Task: estimate the PBEsol result for Ba3N6Sr3Ta2 in Pm (remark: doubtful: the cell and its end members may not have kept one structure).
Answer: enthalpy of mixing ΔH_mix from the Cmcm end members Sr3TaN3 and Ba3TaN3 17.48 meV atom⁻¹